Simulation summary

Na4FeF7 [F-43m]; PBE+U; volume 17.4 Å³ per atom